the gas-phase reaction TaF4(NHtBu) → TaF4 + NHtBu was studied in ωB97M-V//PBE0-D3(BJ) (remark: not checked against measurements), where its bond dissociation enthalpy at 298 K equals 382.6 kJ/mol, its Gibbs energy of reaction at 298 K and 1 bar equals 325 kJ/mol, its Gibbs energy of reaction at 500 K and 1 bar equals 283 kJ/mol and its Gibbs energy of reaction at 700 K and 1 bar equals 242 kJ/mol.
the gas-phase reaction ReBr(CO)5 → ReBr(CO)4 + CO was studied in r²SCAN-D4//PBE0-D3(BJ) (remark: not checked against measurements), where its bond dissociation enthalpy at 298 K equals 136.5 kJ/mol.
Within PBE0-D3(BJ), the gas-phase reaction LaCp2(NEt2) → LaCp2 + NEt2 (remark: not checked against measurements) is found to have a bond dissociation enthalpy at 298 K of 325.7 kJ/mol and a reaction entropy at 298 K and 1 bar of 177 J/(mol K).
Within PBE0-D3(BJ), the gas-phase reaction GeHF3 → GeHF2 + F is found to have a bond dissociation enthalpy at 298 K of 516.7 kJ/mol and a reaction entropy at 298 K and 1 bar of 151 J/(mol K).
Within ωB97M(2)//PBE0-D3(BJ), the gas-phase reaction PMe2(NCO) → PMe2 + NCO (remark: not checked against measurements) is found to have a bond dissociation enthalpy at 298 K of 385.4 kJ/mol.
the gas-phase reaction InCl2(SMe) → InCl2 + SMe was studied in ωB97M-V//PBE0-D3(BJ) (remark: not checked against measurements), where its bond dissociation enthalpy at 298 K equals 271.7 kJ/mol, its Gibbs energy of reaction at 298 K and 1 bar equals 224 kJ/mol, its Gibbs energy of reaction at 500 K and 1 bar equals 189 kJ/mol and its Gibbs energy of reaction at 700 K and 1 bar equals 155 kJ/mol.
the gas-phase reaction ZrCl(OiPr)3 → Zr(OiPr)3 + Cl was studied in r²SCAN-D4//PBE0-D3(BJ) (remark: not checked against measurements), where its bond dissociation enthalpy at 298 K equals 506.2 kJ/mol.
the gas-phase reaction B(NH2)2(NMe2) → B(NH2)2 + NMe2 was studied in PBE0-D3(BJ) (remark: not checked against measurements), where its bond dissociation enthalpy at 298 K equals 447.2 kJ/mol and its reaction entropy at 298 K and 1 bar equals 182 J/(mol K).
Within r²SCAN-D4//PBE0-D3(BJ), the gas-phase reaction PtF2 → PtF + F (remark: not checked against measurements; spin-orbit coupling is treated only roughly; the program warned about an electronic state) is found to have a bond dissociation enthalpy at 298 K of 481.7 kJ/mol.
the gas-phase reaction Hf(NMe2)3(OCH2CF3) → Hf(NMe2)3 + OCH2CF3 was studied in ωB97M-V//PBE0-D3(BJ) (remark: not checked against measurements), where its bond dissociation enthalpy at 298 K equals 526.2 kJ/mol, its Gibbs energy of reaction at 298 K and 1 bar equals 470 kJ/mol, its Gibbs energy of reaction at 500 K and 1 bar equals 429 kJ/mol and its Gibbs energy of reaction at 700 K and 1 bar equals 387 kJ/mol.
the gas-phase reaction P(CF3)Cl2 → PCl2 + CF3 was studied in r²SCAN-D4//PBE0-D3(BJ), where its bond dissociation enthalpy at 298 K equals 241.6 kJ/mol.
Within PBE0-D3(BJ), the gas-phase reaction P(SiMe3)Cl2 → PCl2 + SiMe3 is found to have a bond dissociation enthalpy at 298 K of 272.5 kJ/mol and a reaction entropy at 298 K and 1 bar of 177 J/(mol K).
the gas-phase reaction MgPhCl → MgCl + Ph was studied in CCSD(T)//PBE0-D3(BJ) (remark: not checked against measurements), where its bond dissociation enthalpy at 298 K equals 304.5 kJ/mol.
Within ωB97M(2)//PBE0-D3(BJ), the gas-phase reaction Os(PF3)3 → Os(PF3)2 + PF3 (remark: this method missed its lab check; a ground state's spin is unsure) is found to have a bond dissociation enthalpy at 298 K of 203.7 kJ/mol.
Within CCSD(T)//PBE0-D3(BJ), the gas-phase reaction AuMe3(N2) → AuMe3 + N2 is found to have a bond dissociation enthalpy at 298 K of 26.0 kJ/mol.
Within ωB97M-V//PBE0-D3(BJ), the gas-phase reaction LaCl3(NH2Me) → LaCl3 + MeNH2 (remark: not checked against measurements) is found to have a bond dissociation enthalpy at 298 K of 128.0 kJ/mol, a Gibbs energy of reaction at 298 K and 1 bar of 83 kJ/mol, a Gibbs energy of reaction at 500 K and 1 bar of 50 kJ/mol and a Gibbs energy of reaction at 700 K and 1 bar of 17 kJ/mol.
the gas-phase reaction SiMe3(SiCl3) → SiMe3 + SiCl3 was studied in ωB97M(2)//PBE0-D3(BJ), where its bond dissociation enthalpy at 298 K equals 351.5 kJ/mol.
the gas-phase reaction ZnMe(NiPr2) → ZnMe + NiPr2 was studied in CCSD(T)//PBE0-D3(BJ) (remark: not checked against measurements), where its bond dissociation enthalpy at 298 K equals 326.0 kJ/mol.
Within ωB97M(2)//PBE0-D3(BJ), the gas-phase reaction Sn(NMe2)2(OiPr)2 → Sn(NMe2)2(OiPr) + OiPr (remark: not checked against measurements) is found to have a bond dissociation enthalpy at 298 K of 327.1 kJ/mol.
the gas-phase reaction TaF4(SMe) → TaF4 + SMe was studied in CCSD(T)//PBE0-D3(BJ) (remark: not checked against measurements), where its bond dissociation enthalpy at 298 K equals 315.4 kJ/mol.
Within ωB97M(2)//PBE0-D3(BJ), the gas-phase reaction Zn(nPr)2 → Zn(nPr) + nPr (remark: the same calculation in ωB97M-V missed its lab check) is found to have a bond dissociation enthalpy at 298 K of 290.3 kJ/mol.
the gas-phase reaction BEtCl2 → BCl2 + Et was studied in r²SCAN-D4//PBE0-D3(BJ) (remark: not checked against measurements), where its bond dissociation enthalpy at 298 K equals 392.1 kJ/mol.
Within PBE0-D3(BJ), the gas-phase reaction AlMe2(Me-amd) → AlMe2 + Me-amd (Me-amd: N,N'-dimethylacetamidinato) (remark: not checked against measurements) is found to have a bond dissociation enthalpy at 298 K of 480.0 kJ/mol and a reaction entropy at 298 K and 1 bar of 187 J/(mol K).
the gas-phase reaction HfCl3(OtBu) → HfCl2(OtBu) + Cl was studied in ωB97M(2)//PBE0-D3(BJ) (remark: not checked against measurements), where its bond dissociation enthalpy at 298 K equals 510.8 kJ/mol.